Calculated properties

- the reaction Si3H8* → SiH3SiH2SiH2* + H* on Si-terminated IrSi(011) (axes b < a < c) precovered with 2.5 CH2CHCH2 per nm², 1.57 nm² cell: rev-vdW-DF2 (remark: the saddle has no imaginary mode on a rigid slab; the layer rearranges into a higher form than its reference, and a lower one may exist; the saddle is mainly another motion than the bond's breaking) d(Si–H) at the transition state for the bond being cleaved 1.55 angstrom, transition-state net Bader charge of the adsorbate -0.01 e, zero-point energy correction to the forward activation energy -0.07 eV